Relaxed structures from a DFT study of interstitial Be at the Ga core of the 90° Shockley partial in GaSb (F-43m)

They can include metastable forms and reference structures, such as a clean host or a free molecule. Learned potentials proposed many of the starting structures, and made any amorphous part.

The defect in the dipole's cell (BeGa288Sb288), relaxed in r2SCAN:
577
Lattice="21.2393 -21.3152 0.0118 23.7565 21.3152 -0.032 0 0 17.3492" pbc="T T T"
Sb 22.115 -18.206 0.024
Ga 24.578 -17.296 0.01
Sb 16.969 -14.645 0.014
Sb 24.479 -14.642 0.011
Ga 19.474 -13.754 0.016
Ga 26.938 -13.699 0.001
Sb 11.879 -11.109 0.017
Sb 19.439 -11.091 0.012
Sb 26.916 -11.062 0.002
Ga 21.945 -10.204 0.009
Sb 21.981 -7.546 0.01
Ga 16.98 -6.657 0.005
Ga 24.487 -6.651 0.005
Ga 31.924 -6.687 0.006
Ga 9.299 -6.642 0.009
Sb 9.206 -3.972 0.002
Sb 17.105 -3.993 -0.001
Sb 24.61 -3.993 0.004
Sb 31.97 -4.042 -0.007
Ga 4.147 -3.115 0.014
Ga 19.658 -3.11 0.008
Ga 27.122 -3.093 -0.01
Sb 20.022 -0.464 0.004
Ga 8.561 0.422 0.02
Ga 22.537 0.46 -0.005
Sb 38.349 3.05 0.005
Sb 22.856 3.107 0.005
Sb 15.473 3.25 0.03
Ga 33.082 3.886 0.028
Ga 25.388 4.008 0.001
Ga 40.84 4.008 -0.003
Ga 17.979 4.063 0.025
Sb 33.097 6.586 0
Sb 18.055 6.691 0.011
Sb 25.501 6.665 0.001
Ga 28.028 7.538 0.001
Ga 35.625 7.508 -0.011
Ga 20.547 7.571 0.005
Sb 13.121 10.177 -0.012
Sb 20.567 10.217 0.002
Sb 28.062 10.204 -0.003
Ga 15.609 11.043 0.015
Ga 23.06 11.105 -0.003
Ga 30.58 11.083 0.003
Sb 15.587 13.675 0.04
Sb 23.022 13.758 -0.005
Sb 30.551 13.756 -0.012
Ga 18.056 14.583 -0.019
Ga 25.515 14.648 -0.01
Sb 25.411 17.304 -0.013
Ga 20.41 18.182 -0.016
Ga 34.478 -3.264 0.122
Sb 3.796 -0.456 0.089
Ga 1.267 0.457 0.059
Ga 15.063 0.678 0.333
Sb 35.012 -0.682 0.554
Ga 12.725 0.588 1.251
Sb 37.596 -0.651 1.935
Sb 13.225 -3.877 2.001
Sb 30.622 -11.081 2.144
Ga 13.17 -6.577 2.097
Sb 31.088 -0.481 2.1
Ga 26.285 0.454 2.116
Sb 11.761 3.093 2.146
Ga 6.995 4.088 2.113
Ga 9.397 7.613 2.094
Sb 18.381 -18.2 2.19
Ga 20.864 -17.294 2.19
Sb 20.743 -14.641 2.182
Sb 28.172 -14.597 2.156
Ga 15.649 -13.809 2.183
Ga 23.231 -13.749 2.176
Sb 15.648 -11.118 2.173
Sb 23.195 -11.095 2.174
Ga 33.124 -10.272 2.159
Ga 10.621 -10.185 2.188
Ga 18.169 -10.217 2.184
Ga 25.682 -10.191 2.173
Sb 33.113 -7.651 2.158
Sb 10.633 -7.486 2.17
Sb 18.21 -7.543 2.189
Sb 25.714 -7.542 2.171
Ga 35.596 -6.82 2.244
Ga 20.737 -6.662 2.182
Ga 28.21 -6.66 2.16
Sb 5.451 -3.977 2.193
Sb 20.867 -3.998 2.188
Sb 28.309 -4.007 2.157
Ga 38.008 -3.26 2.155
Ga 15.861 -3.073 2.154
Ga 23.395 -3.092 2.171
Ga 30.809 -3.138 2.168
Ga 7.959 -3.05 2.211
Sb 16.453 -0.455 2.25
Sb 23.728 -0.444 2.168
Ga 5.048 0.478 2.239
Ga 18.942 0.455 2.206
Ga 42.519 0.463 2.168
Sb 34.283 2.995 2.248
Sb 4.572 3.116 2.175
Sb 19.153 3.108 2.183
Sb 26.64 3.101 2.157
Ga 36.928 3.842 2.161
Ga 29.219 3.949 2.16
Ga 21.655 4.012 2.176
Ga 14.248 4.088 2.202
Sb 29.297 6.628 2.16
Sb 36.88 6.555 2.153
Sb 14.315 6.715 2.185
Sb 21.763 6.666 2.173
Ga 16.823 7.538 2.182
Ga 31.843 7.489 2.185
Ga 24.268 7.562 2.17
Sb 16.84 10.175 2.184
Sb 24.304 10.221 2.168
Sb 31.866 10.187 2.167
Ga 19.319 11.085 2.172
Ga 26.812 11.11 2.164
Sb 19.282 13.733 2.17
Sb 26.786 13.774 2.162
Ga 21.759 14.634 2.163
Ga 29.295 14.669 2.161
Sb 21.65 17.286 2.157
Ga 24.119 18.192 2.152
Sb 23.79 20.852 2.168
Sb 35.572 -4.201 2.306
Sb 7.639 -0.378 2.343
Ga 33.578 0.409 2.462
Be 11.037 1.062 3.461
Sb 12.805 -0.523 3.91
Ga 12.023 -3.112 4.245
Sb 16.961 -14.663 4.348
Sb 24.467 -14.645 4.348
Ga 19.469 -13.768 4.349
Ga 26.938 -13.747 4.342
Sb 19.441 -11.106 4.346
Sb 26.899 -11.106 4.34
Ga 14.389 -10.18 4.331
Ga 21.947 -10.216 4.344
Ga 29.381 -10.24 4.324
Sb 21.986 -7.557 4.342
Sb 29.38 -7.61 4.329
Sb 14.411 -7.482 4.305
Ga 31.88 -6.83 4.327
Ga 24.488 -6.653 4.338
Ga 9.382 -6.555 4.349
Sb 31.883 -4.217 4.316
Sb 24.61 -3.999 4.333
Sb 9.38 -3.841 4.345
Ga 4.115 -3.113 4.35
Ga 27.117 -3.103 4.325
Sb 3.76 -0.454 4.349
Sb 27.412 -0.454 4.318
Sb 41.227 -0.466 4.27
Ga 29.931 0.4 4.302
Ga 38.637 0.428 4.261
Sb 15.459 3.126 4.327
Sb 22.87 3.107 4.341
Sb 38.306 3.081 4.323
Sb 8.152 3.3 4.343
Ga 25.403 4.003 4.33
Ga 40.826 3.989 4.317
Ga 10.581 4.256 4.349
Sb 18.04 6.652 4.348
Sb 25.517 6.667 4.331
Sb 10.646 6.848 4.279
Ga 20.532 7.55 4.341
Ga 35.626 7.488 4.333
Ga 13.144 7.633 4.349
Ga 28.044 7.551 4.324
Sb 13.125 10.246 4.34
Sb 20.558 10.2 4.339
Sb 28.086 10.225 4.325
Ga 23.049 11.1 4.336
Ga 30.61 11.121 4.33
Sb 23.01 13.755 4.334
Sb 30.614 13.812 4.322
Ga 18.05 14.617 4.346
Ga 25.502 14.644 4.327
Sb 25.388 17.3 4.323
Ga 20.401 18.2 4.32
Sb 22.115 -18.205 4.359
Ga 24.58 -17.29 4.357
Sb 11.879 -11.123 4.351
Ga 16.957 -6.626 4.357
Sb 39.2 -4.054 4.368
Sb 17.055 -3.95 4.371
Ga 19.63 -3.09 4.354
Sb 19.992 -0.443 4.436
Ga 1.236 0.457 4.35
Ga 15.277 0.476 4.402
Ga 22.541 0.457 4.369
Sb 30.438 3.039 4.356
Ga 33.054 3.885 4.429
Ga 17.958 4.006 4.351
Sb 33.088 6.581 4.383
Ga 15.628 11.048 4.36
Sb 15.603 13.666 4.387
Ga 34.314 -3.296 4.459
Ga 8.88 0.764 4.479
Sb 33.832 -0.705 4.861
Ga 11.267 0.693 5.853
Sb 31.246 -0.661 6.331
Sb 11.824 3.236 6.42
Sb 18.346 -18.211 6.527
Ga 20.839 -17.313 6.525
Sb 20.727 -14.656 6.523
Sb 28.172 -14.58 6.531
Ga 15.695 -13.76 6.517
Ga 23.218 -13.764 6.522
Sb 15.67 -11.086 6.498
Sb 23.181 -11.108 6.517
Sb 30.622 -11.073 6.502
Ga 10.623 -10.196 6.523
Ga 18.189 -10.207 6.513
Ga 25.668 -10.21 6.508
Ga 33.117 -10.239 6.522
Sb 25.693 -7.562 6.509
Sb 33.104 -7.621 6.522
Sb 10.632 -7.495 6.521
Sb 18.229 -7.543 6.508
Ga 20.752 -6.662 6.51
Ga 28.188 -6.698 6.502
Ga 13.168 -6.595 6.499
Sb 28.256 -4.055 6.5
Sb 5.446 -3.987 6.504
Sb 20.881 -4.004 6.508
Sb 13.231 -3.9 6.491
Ga 30.746 -3.245 6.467
Ga 23.41 -3.099 6.506
Ga 37.936 -3.14 6.519
Ga 7.945 -3.042 6.488
Sb 23.751 -0.452 6.52
Sb 37.628 -0.484 6.505
Sb 7.497 -0.377 6.47
Ga 42.448 0.443 6.476
Ga 4.96 0.477 6.491
Ga 26.264 0.466 6.501
Sb 4.575 3.125 6.513
Sb 19.132 3.093 6.526
Sb 26.622 3.112 6.507
Ga 21.648 3.996 6.508
Ga 29.18 3.991 6.496
Ga 37.027 3.967 6.532
Ga 14.335 4.052 6.507
Sb 36.944 6.639 6.502
Sb 14.336 6.689 6.502
Sb 21.76 6.656 6.507
Sb 29.282 6.657 6.502
Ga 16.832 7.545 6.52
Ga 31.822 7.524 6.528
Ga 9.404 7.617 6.484
Ga 24.269 7.551 6.5
Sb 16.847 10.18 6.529
Sb 24.306 10.212 6.499
Sb 31.858 10.208 6.508
Ga 19.327 11.086 6.508
Ga 26.814 11.1 6.495
Sb 19.288 13.732 6.51
Sb 26.786 13.766 6.489
Ga 21.758 14.653 6.5
Ga 29.294 14.659 6.486
Sb 21.651 17.309 6.496
Ga 24.123 18.209 6.491
Sb 23.783 20.868 6.482
Ga 35.593 -6.793 6.556
Sb 35.548 -4.176 6.595
Ga 15.823 -3.024 6.559
Ga 18.691 0.453 6.595
Sb 34.498 3.061 6.587
Ga 6.994 4.11 6.556
Sb 16.082 -0.362 6.762
Ga 35.129 0.468 6.8
Sb 11.053 -0.443 8.265
Ga 30.098 0.429 8.548
Sb 14.446 -7.536 8.647
Ga 11.723 -3.062 8.553
Sb 27.518 -0.458 8.623
Sb 30.462 3.076 8.642
Ga 10.669 4.117 8.639
Sb 10.647 6.739 8.632
Sb 22.109 -18.212 8.692
Ga 24.573 -17.307 8.697
Sb 16.963 -14.654 8.693
Sb 24.474 -14.653 8.688
Ga 19.468 -13.759 8.695
Ga 26.93 -13.709 8.693
Sb 11.879 -11.118 8.697
Sb 19.437 -11.095 8.689
Sb 26.9 -11.076 8.683
Ga 14.401 -10.216 8.673
Ga 21.944 -10.207 8.687
Ga 29.387 -10.208 8.671
Sb 29.397 -7.578 8.676
Sb 21.98 -7.548 8.688
Ga 16.982 -6.658 8.679
Ga 24.487 -6.653 8.683
Ga 31.887 -6.742 8.689
Ga 9.302 -6.636 8.685
Sb 31.905 -4.117 8.67
Sb 39.179 -4.052 8.677
Sb 9.211 -3.962 8.683
Sb 17.107 -3.995 8.678
Sb 24.608 -3.994 8.683
Ga 4.16 -3.098 8.686
Ga 19.66 -3.111 8.681
Ga 27.121 -3.099 8.674
Sb 20.018 -0.464 8.686
Sb 41.315 -0.466 8.678
Sb 3.858 -0.435 8.713
Ga 38.774 0.367 8.741
Ga 1.288 0.452 8.68
Ga 8.58 0.477 8.716
Ga 22.534 0.458 8.669
Sb 38.331 3.033 8.689
Sb 8.252 3.143 8.671
Sb 22.858 3.105 8.682
Sb 15.525 3.244 8.707
Ga 33.07 3.887 8.718
Ga 25.389 4.007 8.676
Ga 40.818 3.996 8.676
Ga 18.006 4.07 8.691
Sb 33.094 6.584 8.685
Sb 18.072 6.699 8.689
Sb 25.503 6.665 8.675
Ga 28.029 7.541 8.675
Ga 35.628 7.496 8.675
Ga 13.133 7.582 8.67
Ga 20.558 7.58 8.677
Sb 13.125 10.202 8.663
Sb 20.577 10.225 8.677
Sb 28.064 10.207 8.671
Ga 15.614 11.062 8.695
Ga 23.067 11.117 8.667
Ga 30.583 11.085 8.679
Sb 15.58 13.691 8.721
Sb 23.029 13.771 8.662
Sb 30.556 13.76 8.665
Ga 18.039 14.622 8.669
Ga 25.522 14.661 8.659
Sb 25.422 17.319 8.651
Ga 20.387 18.194 8.664
Ga 34.374 -3.283 8.773
Ga 14.958 0.686 9.027
Sb 34.789 -0.723 9.094
Ga 12.68 0.679 10.033
Sb 13.235 -3.875 10.685
Sb 11.876 3.152 10.749
Sb 28.181 -14.609 10.838
Sb 30.625 -11.088 10.83
Ga 33.125 -10.27 10.843
Sb 33.115 -7.652 10.839
Sb 10.633 -7.476 10.85
Ga 28.203 -6.67 10.848
Ga 13.17 -6.569 10.771
Sb 28.3 -4.018 10.845
Ga 30.799 -3.156 10.848
Ga 15.861 -3.051 10.822
Ga 37.99 -3.109 10.847
Sb 31.072 -0.5 10.801
Sb 37.418 -0.532 10.825
Sb 23.717 -0.442 10.847
Ga 26.271 0.456 10.797
Ga 42.554 0.454 10.815
Sb 4.583 3.102 10.849
Sb 26.634 3.103 10.837
Ga 29.211 3.96 10.838
Ga 7.008 4.072 10.815
Ga 14.282 4.163 10.834
Sb 36.884 6.543 10.84
Sb 29.295 6.637 10.838
Sb 21.765 6.663 10.846
Ga 9.406 7.606 10.797
Ga 24.267 7.564 10.843
Sb 24.305 10.222 10.839
Sb 31.867 10.188 10.846
Ga 19.332 11.106 10.843
Ga 26.812 11.113 10.837
Sb 19.29 13.75 10.837
Sb 26.788 13.777 10.832
Ga 21.767 14.644 10.831
Ga 29.295 14.675 10.837
Sb 21.66 17.292 10.82
Ga 24.128 18.195 10.816
Sb 23.827 20.856 10.803
Sb 18.376 -18.209 10.862
Ga 20.856 -17.302 10.861
Sb 20.744 -14.647 10.857
Ga 15.649 -13.812 10.863
Ga 23.231 -13.755 10.854
Sb 15.648 -11.12 10.852
Sb 23.193 -11.1 10.852
Ga 10.62 -10.179 10.864
Ga 18.168 -10.216 10.86
Ga 25.678 -10.195 10.856
Sb 18.21 -7.542 10.866
Sb 25.708 -7.547 10.852
Ga 35.586 -6.777 10.916
Ga 20.736 -6.66 10.858
Sb 35.577 -4.158 10.946
Sb 5.459 -3.973 10.864
Sb 20.863 -3.997 10.866
Ga 23.391 -3.091 10.85
Ga 7.963 -3.028 10.897
Sb 16.418 -0.435 10.92
Ga 5.091 0.462 10.907
Ga 18.909 0.451 10.882
Sb 34.3 2.978 10.918
Sb 19.15 3.105 10.86
Ga 36.952 3.826 10.861
Ga 21.649 4.008 10.853
Sb 14.354 6.769 10.858
Ga 31.844 7.489 10.868
Ga 16.851 7.576 10.856
Sb 16.857 10.204 10.859
Sb 7.683 -0.36 11.05
Ga 33.564 0.398 11.116
Sb 12.677 -0.398 12.546
Ga 38.864 0.417 12.842
Ga 12.068 -2.991 12.9
Ga 10.656 4.123 12.943
Sb 10.656 6.746 12.945
Sb 22.113 -18.209 13.028
Ga 24.579 -17.301 13.025
Sb 16.975 -14.657 13.023
Sb 24.473 -14.652 13.022
Ga 19.476 -13.761 13.023
Ga 26.945 -13.753 13.018
Sb 11.878 -11.119 13.027
Sb 19.444 -11.1 13.022
Sb 26.903 -11.111 13.017
Ga 29.389 -10.251 13.011
Ga 14.388 -10.173 13.006
Ga 21.948 -10.211 13.019
Sb 21.986 -7.553 13.019
Sb 29.387 -7.619 13.012
Sb 14.408 -7.476 12.98
Ga 31.883 -6.827 13.005
Ga 16.953 -6.618 13.03
Ga 24.486 -6.649 13.017
Ga 9.383 -6.516 13.025
Sb 31.896 -4.214 12.996
Sb 24.608 -3.996 13.013
Sb 39.218 -4.04 13.001
Sb 17.045 -3.944 13.042
Sb 9.41 -3.802 13.023
Ga 4.113 -3.122 13.019
Ga 19.619 -3.088 13.03
Ga 27.115 -3.102 13.009
Sb 3.766 -0.462 13.004
Sb 27.398 -0.453 12.998
Sb 41.401 -0.464 12.994
Ga 29.901 0.42 12.958
Ga 1.255 0.455 13
Ga 22.526 0.459 13.045
Sb 30.439 3.048 13.027
Sb 15.434 3.103 12.971
Sb 22.859 3.108 13.022
Sb 38.343 3.057 13.017
Sb 8.195 3.232 13.006
Ga 17.923 3.992 13.02
Ga 25.394 4.007 13.007
Ga 40.834 3.996 12.994
Sb 18.037 6.642 13.019
Sb 25.513 6.671 13.007
Ga 20.527 7.542 13.012
Ga 35.628 7.491 13.008
Ga 13.128 7.616 13.022
Ga 28.04 7.557 13.001
Sb 13.123 10.233 13.02
Sb 20.559 10.193 13.006
Sb 28.086 10.231 13.001
Ga 15.622 11.058 13.032
Ga 23.048 11.095 13.008
Ga 30.611 11.132 13.004
Sb 15.605 13.682 13.049
Sb 23.011 13.749 13.002
Sb 30.617 13.823 12.997
Ga 18.057 14.632 13.01
Ga 25.501 14.639 12.998
Sb 25.388 17.294 12.99
Ga 20.431 18.196 12.995
Ga 34.332 -3.303 13.12
Sb 19.98 -0.441 13.104
Ga 15.155 0.435 13.061
Ga 33.071 3.862 13.098
Sb 33.095 6.568 13.061
Ga 8.791 0.667 13.328
Sb 33.943 -0.702 13.549
Ga 11.069 0.655 14.339
Sb 31.274 -0.625 14.95
Ga 30.77 -3.206 15.135
Sb 37.785 -0.478 15.075
Sb 11.812 3.125 15.084
Ga 14.287 4.017 15.144
Ga 9.427 7.559 15.144
Sb 18.366 -18.21 15.203
Ga 20.851 -17.307 15.2
Sb 20.738 -14.649 15.196
Sb 28.178 -14.604 15.201
Ga 15.699 -13.755 15.186
Ga 23.226 -13.758 15.191
Sb 15.67 -11.081 15.172
Sb 23.188 -11.102 15.19
Sb 30.637 -11.115 15.177
Ga 10.62 -10.184 15.194
Ga 18.189 -10.202 15.186
Ga 25.674 -10.202 15.18
Ga 33.119 -10.242 15.199
Sb 25.702 -7.555 15.184
Sb 33.116 -7.618 15.197
Sb 10.63 -7.484 15.19
Sb 18.226 -7.538 15.181
Ga 35.606 -6.786 15.228
Ga 20.749 -6.659 15.186
Ga 28.198 -6.685 15.175
Ga 13.163 -6.57 15.168
Sb 5.423 -4.015 15.178
Sb 20.875 -4.001 15.182
Sb 28.28 -4.043 15.177
Sb 13.214 -3.874 15.155
Ga 7.914 -3.067 15.163
Ga 23.403 -3.097 15.183
Ga 37.987 -3.144 15.163
Ga 15.807 -3.027 15.234
Sb 23.744 -0.45 15.193
Sb 7.328 -0.449 15.227
Ga 4.85 0.454 15.212
Ga 26.251 0.475 15.173
Ga 42.59 0.461 15.154
Sb 4.571 3.113 15.182
Sb 19.106 3.093 15.202
Sb 26.621 3.118 15.18
Ga 21.627 3.994 15.188
Ga 29.181 3.995 15.168
Ga 37.048 3.974 15.188
Ga 7.004 4.081 15.183
Sb 36.948 6.645 15.177
Sb 14.329 6.66 15.168
Sb 21.751 6.653 15.183
Sb 29.281 6.661 15.176
Ga 16.818 7.535 15.184
Ga 24.26 7.546 15.176
Ga 31.823 7.527 15.196
Sb 16.842 10.173 15.196
Sb 24.297 10.205 15.175
Sb 31.858 10.212 15.179
Ga 19.325 11.074 15.175
Ga 26.805 11.09 15.171
Sb 19.296 13.718 15.165
Sb 26.771 13.751 15.166
Ga 21.768 14.639 15.175
Ga 29.276 14.64 15.159
Sb 21.668 17.291 15.168
Ga 24.137 18.2 15.167
Sb 23.873 20.866 15.173
Sb 35.587 -4.16 15.259
Ga 18.686 0.453 15.264
Sb 34.53 3.032 15.265
Sb 16.084 -0.368 15.395
Ga 35.326 0.46 15.468
Sb 11.037 -0.435 16.847
Ga 11.703 -3.03 17.222
Ga 30.109 0.425 17.188
Ga 14.4 -10.208 17.345
Ga 29.407 -10.191 17.328
Sb 29.43 -7.551 17.342
Sb 14.443 -7.526 17.313
Sb 39.212 -4.094 17.318
Sb 27.521 -0.454 17.282
Sb 41.411 -0.466 17.324
Ga 38.915 0.417 17.257
Sb 8.2 3.092 17.328
Sb 30.472 3.072 17.306
Ga 10.615 4.033 17.261
Sb 10.65 6.672 17.317
Ga 13.124 7.55 17.333
